Relaxed structures from a DFT study of gaseous S(NHMe)(NEtMe); name: (ethylmethylamido)(methylamido)sulfur

They can include metastable forms and fragments. An ion may have rearranged or come apart. Learned potentials proposed many of the starting structures.

The neutral form of S(NHMe)(NEtMe) (4 C, 12 H, 2 N and 1 S atoms, singlet), relaxed in ωB97X-D3(BJ):
19
pbc="F F F"
S 0.734 0.067 1.745
C -0.609 2.35 1.135
N 0.645 1.72 1.521
H -1.422 1.903 1.726
H -0.855 2.228 0.064
H -0.571 3.428 1.361
H 1.468 2.135 1.107
C -1.01 -2.139 -1.026
C -0.767 -0.813 -0.312
N 0.569 -0.723 0.278
C 1.651 -0.542 -0.677
H -0.34 -2.274 -1.889
H -2.044 -2.187 -1.401
H -0.85 -2.981 -0.335
H -1.49 -0.698 0.508
H -0.939 0.028 -1.015
H 1.63 -1.339 -1.436
H 1.587 0.431 -1.205
H 2.613 -0.594 -0.15

The cation of S(NHMe)(NEtMe) (4 C, 12 H, 2 N and 1 S atoms, charge +1, doublet), relaxed in ωB97X-D3(BJ):
19
pbc="F F F"
S 0.678 -0.102 -1.448
C -0.911 2.044 -1.823
N -0.621 0.622 -2.077
H -1.94 2.246 -2.151
H -0.847 2.242 -0.744
H -0.219 2.71 -2.36
H -0.942 0.228 -2.952
C 1.486 -0.52 2.065
C 1.227 -1.337 0.805
N 0.16 -0.755 -0.027
C -1.199 -0.674 0.481
H 2.318 -0.976 2.621
H 1.766 0.514 1.815
H 0.61 -0.504 2.73
H 0.916 -2.367 1.042
H 2.132 -1.4 0.18
H -1.29 0.168 1.186
H -1.898 -0.529 -0.351
H -1.425 -1.612 1.008

The anion of S(NHMe)(NEtMe) (4 C, 12 H, 2 N and 1 S atoms, charge -1, doublet), relaxed in ωB97X-D3(BJ):
19
pbc="F F F"
S -0.482 -1.738 0.946
C -2.676 0.603 -0.858
N -1.782 1.589 -0.319
H -2.145 -0.059 -1.572
H -3.544 1.066 -1.362
H -3.015 -0.088 -0.063
H -1.013 1.048 0.119
C 1.137 -0.539 -1.552
C 1.578 -0.362 -0.105
N 0.453 -0.234 0.81
C 0.915 0.195 2.116
H 0.496 -1.43 -1.63
H 0.558 0.337 -1.891
H 2.011 -0.66 -2.217
H 2.227 -1.218 0.194
H 2.19 0.559 -0.022
H 0.048 0.321 2.782
H 1.594 -0.551 2.589
H 1.449 1.162 2.034

The neutral form of S(NHMe) (1 C, 4 H, 1 N and 1 S atoms, doublet), relaxed in ωB97X-D3(BJ):
7
pbc="F F F"
S 0.082 -0.372 2.099
C -0.237 0.359 -0.503
N 0.313 -0.54 0.496
H -1.175 0.766 -0.126
H 0.447 1.187 -0.715
H -0.429 -0.19 -1.429
H 0.998 -1.21 0.179

The cation of S(NHMe) (1 C, 4 H, 1 N and 1 S atoms, charge +1, singlet), relaxed in ωB97X-D3(BJ):
7
pbc="F F F"
S 0.581 -0.191 2.003
C -0.381 0.32 -0.462
N 0.47 -0.417 0.48
H -1.041 -0.402 -0.95
H 0.271 0.773 -1.213
H -0.945 1.072 0.084
H 1.044 -1.155 0.059

The anion of S(NHMe) (1 C, 4 H, 1 N and 1 S atoms, charge -1, singlet), relaxed in ωB97X-D3(BJ):
7
pbc="F F F"
S 0.292 -0.116 2.098
C -0.259 0.291 -0.493
N 0.089 -0.755 0.449
H -1.252 0.677 -0.241
H 0.436 1.15 -0.476
H -0.296 -0.118 -1.516
H 0.991 -1.129 0.18
